First-principles data

Cl-decorated O vacancy near the interface of amorphous HfO2 on amorphous SiO2, 2.7 Å into the amorphous HfO2 from interface 1 by HISS (remark: one site in one model; not checked against measurements) => binding energy (positive if bound) relative to a free Cl atom (charge +1 before and after) 3.30 eV, binding energy (positive if bound) relative to a free Cl atom (charge 0 before and after) 3.22 eV, binding energy (positive if bound) relative to a free Cl atom (Fermi level at the CBM of amorphous HfO2) 5.03 eV
Cl-decorated V_O near the interface between SiO2 and the polar GaN surfaces, 0.7 Å into the amorphous SiO2 from interface 1, the Ga face, (0001), of GaN against SiO2 by HSE06 (remark: one site in one model; includes a wider rearrangement of the stack; not checked against measurements) => binding energy (positive if bound) relative to a free Cl atom (charge -1 before and after) 3.79 eV, binding energy (positive if bound) relative to a free Cl atom (Fermi level at the CBM of GaN) 3.64 eV
Si dangling bond (backed by two O and one Si) with added Cl near the interface of SiO2 on Si(001) (model 2), 0.9 Å into the amorphous SiO2 from interface 1 by HSE06 (remark: one site in one model; the defect moves or rebonds away from this site; the site was built around H, so may be tight; a lower structure may be missing; not checked against measurements) => binding energy (positive if bound) relative to a free Cl atom (Fermi level at the VBM of Si) 2.53 eV, binding energy (positive if bound) relative to a free Cl atom (Fermi level at mid-gap of Si) 3.10 eV, binding energy (positive if bound) relative to a free Cl atom (Fermi level at the CBM of Si) 3.66 eV
Cl-decorated O vacancy near the interface of amorphous ZrO2 on amorphous Al2O3, 0.1 Å into the amorphous Al2O3 from interface 1 by HISS (remark: one site in one model; includes a wider rearrangement of the stack; a lower structure may be missing; not checked against measurements) => binding energy (positive if bound) relative to a free Cl atom (Fermi level at the VBM of amorphous ZrO2) -0.92 eV, binding energy (positive if bound) relative to a free Cl atom (Fermi level at mid-gap of amorphous ZrO2) 2.01 eV
a Ge dangling bond (backed by two Ge and one Si) with added Cl near the interface of SiO2 on relaxed Si0.25Ge0.75(001), 0.5 Å into the Si0.25Ge0.75 from interface 2 by HSE06 (remark: one site in one model; the site was built around H, so may be tight; a lower structure may be missing; not checked against measurements) => binding energy (positive if bound) relative to a free Cl atom (charge 0 before and after) 3.35 eV, binding energy (positive if bound) relative to a free Cl atom (Fermi level at the VBM of Si0.25Ge0.75) 3.35 eV, binding energy (positive if bound) relative to a free Cl atom (Fermi level at mid-gap of Si0.25Ge0.75) 3.27 eV, binding energy (positive if bound) relative to a free Cl atom (Fermi level at the CBM of Si0.25Ge0.75) 2.86 eV